First-principles data

* HfSSe (C2/m, monoclinic), sheared by +1.5% between the [010] and [001] axes: PET-OMAD-S+D3(BJ) (machine-learned potential) lowest ω_opt(Γ) (< 0 if imaginary) 61.10 cm⁻¹
* Ta2NbN3 (R32, rhombohedral): r2SCAN (remark: doubtful: differences from other cells or methods may come from unequal k-meshes, smearings or other settings) lowest ω_opt(Γ) (< 0 if imaginary) 220.1 cm⁻¹
* AlB2-type tantalum diboride, (0001)-plane biaxial strain: +0.75%: LDA lowest ω_opt(Γ) (< 0 if imaginary) 412.3 cm⁻¹
* lead metasilicate (Pm-3m, cubic), (111)-plane biaxial strain: -1.6%: PBE lowest ω_opt(Γ) (< 0 if imaginary) 130.7 cm⁻¹, mean electronic dielectric constant ε∞ 5.912, polarization-averaged long-wavelength refractive index 2.431, Δn (ne − no) -0.001 [experimental value: unstrained PbSiO3 (alamosite, P2/c): size of the birefringence = 0.021 (single crystal, at 589 nm); unstrained PbSiO3 (monoclinic): refractive index = 1.961 (at 589 nm, anisotropic crystal)]
* HP3-silicon disulfide: PBE+D3(BJ) lowest ω_opt(Γ) (< 0 if imaginary) 126.8 cm⁻¹, mean electronic dielectric constant ε∞ 5.494, polarization-averaged long-wavelength refractive index 2.344, Δn (ne − no) 0.045
* Nb2S5 (Pmmn, orthorhombic): SevenNet-0 (machine-learned potential) lowest ω_opt(Γ) (< 0 if imaginary) 30.50 cm⁻¹
* CaPb2Ti3O9 (P4mm, tetragonal): MACE-MPA-0+D3(BJ) (machine-learned potential) lowest ω_opt(Γ) (< 0 if imaginary) 34.46 cm⁻¹
* InAgO (F-43m, cubic): PBE lowest ω_opt(Γ) (< 0 if imaginary) 94.44 cm⁻¹
* AgCuHgI4 (P222, orthorhombic): GFN1-xTB (tight binding) lowest ω_opt(Γ) (< 0 if imaginary) 43.04 cm⁻¹
* half-Heusler yttrium platinum antimonide, (001)-plane biaxial strain: -1%: PBE lowest ω_opt(Γ) (< 0 if imaginary) 125.0 cm⁻¹
* CdZn5Te6 (C222): LDA lowest ω_opt(Γ) (< 0 if imaginary) 21.33 cm⁻¹
* cubic perovskite SZO: PBE lowest ω_opt(Γ) (< 0 if imaginary) -74.03 cm⁻¹, mean electronic dielectric constant ε∞ 4.571, polarization-averaged long-wavelength refractive index 2.138, Δn (ne − no) 0.000
* ZrNbO4 (P-4m2, tetragonal): MACE-MPA-0 (machine-learned potential) lowest ω_opt(Γ) (< 0 if imaginary) 39.50 cm⁻¹
* SnGe (P63mc, hexagonal): GFN1-xTB (tight binding) lowest ω_opt(Γ) (< 0 if imaginary) 28.05 cm⁻¹
* L12 ZrIr3 (Pm-3m): MACE-MPA-0 (machine-learned potential) lowest ω_opt(Γ) (< 0 if imaginary) 99.81 cm⁻¹
* Mg3ZnO4 (Pm-3m, cubic), sheared by +2.25% between the [001] and [110] axes: PBEsol lowest ω_opt(Γ) (< 0 if imaginary) 181.2 cm⁻¹, mean electronic dielectric constant ε∞ 3.716, polarization-averaged long-wavelength refractive index 1.928
* IrAl2 (Fm-3m, cubic): r2SCAN lowest ω_opt(Γ) (< 0 if imaginary) 242.3 cm⁻¹
* InGaSb2 (P3m1, trigonal): PBE lowest ω_opt(Γ) (< 0 if imaginary) 34.74 cm⁻¹
* TiSi4C5 (R3m): PET-OMat-S (machine-learned potential) lowest ω_opt(Γ) (< 0 if imaginary) 110.7 cm⁻¹
* selenium (P3121, trigonal), sheared by +3.6% between the [0001] and [11-20] axes: MACE-MPA-0+D3(BJ) (machine-learned potential) (remark: doubtful: it relaxed to a cell whose proportions differ from the given one's by over 8%) lowest ω_opt(Γ) (< 0 if imaginary) 82.52 cm⁻¹
* MgScSe2I (P2/m, monoclinic): PBEsol lowest ω_opt(Γ) (< 0 if imaginary) -103.3 cm⁻¹
* HgZnTe2 (R3m, rhombohedral), (0001)-plane biaxial strain: -1.2%: PET-MAD-S 1.6 (machine-learned potential) lowest ω_opt(Γ) (< 0 if imaginary) 31.00 cm⁻¹
* TiNbSi2 (Cmmm), +2.4% biaxial strain in the (001) plane: PBEsol lowest ω_opt(Γ) (< 0 if imaginary) 69.01 cm⁻¹
* Pb2HfTiO6 (I4mm, tetragonal), P = 7.5 GPa: r2SCAN lowest ω_opt(Γ) (< 0 if imaginary) -72.12 cm⁻¹, mean electronic dielectric constant ε∞ 6.288, polarization-averaged long-wavelength refractive index 2.507, Δn (ne − no) -0.038
* HfTa3C4 (Pm-3m, cubic), (111)-plane biaxial strain: +3%: r2SCAN lowest ω_opt(Γ) (< 0 if imaginary) 125.2 cm⁻¹
* TiNiAl (P3m1, trigonal): MACE-MPA-0 (machine-learned potential) lowest ω_opt(Γ) (< 0 if imaginary) 81.52 cm⁻¹
* B20 cobalt monosilicide, sheared by +3% between the [001] and [110] axes: PBE lowest ω_opt(Γ) (< 0 if imaginary) 187.1 cm⁻¹
* RbVCl3 (P63/mmc, hexagonal), +2.25% biaxial strain in (0001), no Poisson relaxation: MACE-MPA-0 (machine-learned potential) lowest ω_opt(Γ) (< 0 if imaginary) 21.35 cm⁻¹
* K2Sb2Al2O7 (P-3m1, trigonal), sheared by +3.6% between the [1-100] and [0001] axes: r2SCAN+D3(BJ)-ATM lowest ω_opt(Γ) (< 0 if imaginary) 48.82 cm⁻¹, mean electronic dielectric constant ε∞ 3.043, polarization-averaged long-wavelength refractive index 1.745
* Zn2GeP2I2 (C2, monoclinic): PET-OMat-S+D3(BJ) (machine-learned potential) lowest ω_opt(Γ) (< 0 if imaginary) 55.11 cm⁻¹
* MgGa2GeN4 (Pmm2, orthorhombic), (001)-plane biaxial strain: -2%: PET-MAD-S 1.6 (machine-learned potential) lowest ω_opt(Γ) (< 0 if imaginary) 136.6 cm⁻¹
* GeTiO3 (Pm-3m, cubic): SevenNet-0 (machine-learned potential) lowest ω_opt(Γ) (< 0 if imaginary) -308.2 cm⁻¹